Computed values

CaZnPb, (10-10) film, about 12 Å thick / HSE06 / calculated energy band gap 0.0 eV
rhombohedral As$_2$SSe$_2$ (R$\bar{3}$m, rhombohedral), free-standing 2D crystal, 1-layer slab / HSE06+D3 / calculated energy band gap 1.3 eV [lab value: bulk As2SSe2 (amorphous): optical gap 1.62 eV (298 K, glass; edge at 15% transmission, 0.178 cm thick (absorption about 8 cm-1), optical transmission)]
tetragonal Rh$_5$Ni (P4/mmm, tetragonal) / HSE06 / calculated energy band gap 0.0 eV
Mg2RhAl3 (P63/mmc) / HSE06 / calculated energy band gap 0.0 eV
monoclinic IrAsTe(001) slab (P2$_1$/c, monoclinic), film 15.5 angstroms in thickness / LDA / calculated energy band gap 0.3 eV
orthorhombic AuSn(010) slab (Pnma, orthorhombic), film 10.7 angstroms in thickness / HSE06 / calculated energy band gap 0.0 eV [lab value: bulk AuSn (B8_1, P63/mmc): band gap 0 eV (a metal, no gap)]
tetragonal RhPdZnAl(110) slab (P4mm, tetragonal), film 4.3 angstroms in thickness / HSE06 / calculated energy band gap 0.0 eV
orthorhombic Fe$_2$Ir (Cmcm, orthorhombic) / HSE06 (remark: not the ground state) / calculated energy band gap 0.0 eV
HfIn2 (Cmmm), (010) surface, 6.7 Å film / r2SCAN+SOC / calculated energy band gap 0.0 eV
tetragonal calcium chloride(101) slab, film 10.4 angstroms in thickness / vdW-DF / calculated energy band gap 5.1 eV [lab value: bulk CaCl2 (Pnnm): band gap 10.5 eV (single crystal, XPS and quantum yield)]
hexagonal Mn$_3$Co(0001) slab (P6$_3$/mmc, hexagonal), film 7.8 angstroms in thickness / HSE06 / calculated energy band gap 0.0 eV
tetragonal Sr$_2$MgAg(110) slab (P4/mmm, tetragonal), film 8.3 angstroms in thickness / HSE06 / calculated energy band gap 0.0 eV